Q: What does DFT-PBE give for P substituting for Se in Cd2Zn2SeTe3 (space group R3m) (1 in 4)?
A: The lattice constant a is 4.415 Å, the lattice constant c is 43.86 Å, the mean distance from the doped site to its 4 nearest neighbours is 2.515 Å and the change in volume per atom is -1.142 %.

Task: estimate the MACE-MPA-0 (machine-learned potential) result for the (11-20) surface of KSn2AsBr2 (space group P-6m2) (6.3 Å film).
Answer: surface energy 0.25 J/m²

Q: What does DFT-r2SCAN give for In substituting for Ta (site 2 of 4) in TaSiC2 (space group P3m1) (8.33% In)?
A: The lattice constant a is 3.219 Å, the lattice constant c is 21.98 Å, the mean distance from the doped site to its 4 nearest neighbours is 2.220 Å and the change in volume per atom is 0.657 %.

Task: estimate the DFT-r2SCAN result for the TiNiGe2 (100) surface (space group Pmn21) (5.8 Å film).
Answer: work function 4.56 eV

Q: What does DFT-PBEsol give for the TiSiC2 (11-20) surface (space group P63mc) (8.1 Å film)?
A: The electron affinity is 3.72 eV.

Task: estimate the SevenNet-0 (machine-learned potential) result for the CuAl3 (111) surface (space group Pm-3m) (4.5 Å film).
Answer: surface energy 0.67 J/m²

Q: What does DFT-PBE give for HfVSe4 (space group P2/m)?
A: The density of states within about 0.2 eV of the Fermi level is 0.456 states/eV per atom, the spin polarisation near the Fermi level is 70.10 % and the largest spin moment on one atom is 1.191 μB.

Q: What does SCAN give for GeSiO4 (space group P-421m)?
A: The calculated widest gap near the Fermi level is 3.641 eV and the calculated gap between filled and empty levels is 3.641 eV.

Task: estimate the RPBE result for the SnSi2Ge3 (100) surface (space group I-4m2) (4.0 Å film, hydrogen-capped).
Answer: ionization potential 4.56 eV

Task: estimate the DFT-PBEsol result for the Vac_Ta^0 defect in cubic perovskite SrTaO3 (space group Pm-3m) (40-atom cell, from the pure elements) (remark: doubtful).
Answer: defect formation energy 0.68 eV

Task: estimate the HSE06@PBE result for the sodium monosulfide (110) surface (space group Fm-3m) (11.3 Å film).
Answer: electron affinity 2.06 eV

Q: What does DFT-PBEsol give for Cd2SSe (space group R-3m)?
A: The density of states within about 0.4 eV of the Fermi level is 0.145 states/eV per atom.

Q: What does DFT-PBEsol give for an atomically thin sheet of Mo2S3Se?
A: The ionization potential is 5.76 eV.

Task: estimate the RPBE result for the AuZn (10-10) surface (space group P63/mmc) (6.8 Å film) (remark: doubtful: it includes the strain energy of another functional's geometry).
Answer: surface energy 0.49 J/m²

Q: What does DFT-PBEsol give for the Si3CGe2 (11-20) surface (space group P3m1) (7.3 Å film)?
A: The work function is 4.70 eV.

Q: What does PBE+D4 give for AlCu (space group Pmmn)?
A: The calculated band gap is 0.00 eV.
When AlCu (C2/m) is measured, the band gap is 0 eV (metallic, no gap).